Simulation summary

H loss from cyclo[CH2CH2CH2CH2CH2]* to the surface, giving cyclo[CH2CH2CH2CH2CH]* + H*, on Ru(10-15) by r2SCAN+rVV10//rev-vdW-DF2 (remark: not checked against measurements) → ΔEr (each adsorbed species calculated separately) -0.64 eV
SiN:H (amorphous, H content 20 at.%, model Si44N62H26), one CO molecule, at the limiting aperture of a single model cell, centered 1.66 Å from the closest atom of the undeformed glass, with a nearest contact of 2.24 Å from diffusant C to network H by PBE0-D3(BJ) on r2SCAN+rVV10 geometries (remark: not checked against measurements; the glass is a bond-switching model; bonds of the glass change; for the intact gas, which may also react with the glass; the gas reacts beyond the saddle) → permeation activation energy EP (maximum along the most favorable pathway through the glass, measured from the free gas) 2.55 eV, migration barrier from the lowest-energy site to the highest saddle point on the most favorable path through the glass 2.31 eV
SiMe3(NMe2) adsorbed on Ir(111), with a quarter layer of O in fcc hollows (2×2), molecularly adsorbed at 0.98 per nm² by r2SCAN+rVV10 (remark: not checked against measurements; at best metastable, as a reacted form is lower in r2SCAN+rVV10) → adsorption energy (negative if bound) -1.37 eV
a-InGaZnO (In:Ga:Zn = 3:1:1), In atom (bonded to 6 O at 2.11 to 2.33 Å), defect-free quenched configuration #1 by r2SCAN (remark: such values missed their lab check, which had only other elements; a learned potential made the glass) → ¹¹⁵In nuclear quadrupole coupling constant (C_Q) -193 MHz, asymmetry parameter of the nuclear quadrupole interaction 0.37
AlN(10-10), with one NH2 on each top Al and one H on each top N, reaction N-AlMe2* + H → N-AlMe(CH2)* + H2 (hydrogen abstraction by a radical; following N-H* + AlMe3 → N-AlMe2* + CH4; the grafted Al is bonded to one N and one NH2 of the surface), 0.93 nm² cell by RPBE//r2SCAN+rVV10 (remark: not checked against measurements; no other adsorption site was searched) → binding energy of the reactant to the surface (negative if bound) 0.08 eV
reaction Cu(cod)* → Cu(cyclo[CCH2CH2CHCHCH2CH2CH])* + H* on Al-terminated θ-CuAl2(001), cod: 1,5-cyclooctadiene by harmonic transition-state theory on r2SCAN+rVV10//rev-vdW-DF2 (remark: the same calculation in rev-vdW-DF2 missed its lab check on barriers) → base-10 logarithm of the forward reaction rate constant in s⁻¹ at 200 °C 2.0, base-10 logarithm of the forward reaction rate constant in s⁻¹ at 300 °C 4.0, base-10 logarithm of the forward reaction rate constant in s⁻¹ at 400 °C 5.5
clean TiN(100), reaction RuCp2 → Ru(C5H5)* + C5H5* (dissociative adsorption), slab model with a 1.16 nm² lateral cell by RPBE//r2SCAN+rVV10 (remark: r2SCAN+rVV10 missed its lab check on barriers; a barrierless path may exist; a higher saddle may lie on the way; the saddle covers only a later part of the step) → saddle-point energy relative to the separated reactants 2.36 eV, backward reaction barrier 0.27 eV
MoAl12 [Im-3], DFT-r2SCAN optimised crystal structure by r2SCAN + SOC + Boltzmann transport with a constant mean free path (remark: the same calculation in r2SCAN missed its lab check) → apparent carrier density 1/(e·abs(⟨RH⟩)) at 295 K 1.10 ×10²² cm⁻³, 295 K Hall mobility per nm of MFP 2.59 cm²/Vs
BaTiO3 perovskite, (111) film clamped to the lattice of SrRuO3, space group R3m, pseudocubic axes a ≤ b ≤ c, single domain at 0 K and fixed strain by PBEsol (remark: the same calculation in r2SCAN+rVV10 missed its lab check; functionals disagree over twofold along one direction; the cell is polar, so this may be a frozen ferroelectric's response) → smallest principal component of the static permittivity tensor 59.4, intermediate principal component of the diagonalized static dielectric tensor 85.0, static relative permittivity εr (maximum principal value) 85.7
dissociative electron attachment to gas-phase Ru(CO)3(PF3) forming PF3⁻ and Ru(CO)3 by r2SCAN-D4//ωB97X-D3(BJ) (remark: not checked against measurements) → Eth (thermochemical, 0 K) 1.93 eV
Mo(110) (clean surface), reaction [C5H7O2]* + Mo(cht)(CO)3 → [C5H7O2]Mo(cht)(CO)2* + CO (Mo(cht)(CO)3 = tricarbonyl(cycloheptatriene)molybdenum) at a full inhibitor layer of acetylacetone (enol) (bound by Hacac → C5H7O2* + ½ H2; 3.3 per nm²), 1.54 nm² of surface per supercell by optB88-vdW//r2SCAN+rVV10 (remark: not checked against measurements) → ΔEr for forming the adsorbed products from the non-interacting reactants 1.28 eV, overall reaction energy, separated reactants to separated products 1.30 eV
threefold-coordinated Si with a dangling bond and three Si neighbours near the interface of SiO2 with Si0.75Ge0.25(001) pseudomorphically strained to Si, 0.8 Å deep in Si0.75Ge0.25, measured from interface 2 by TASK (remark: one site in one model; shallow levels aren't counted) → stable charge state at the VBM of Si0.75Ge0.25 0.00 e, q(EF = E_CBM), Si0.75Ge0.25 -1 e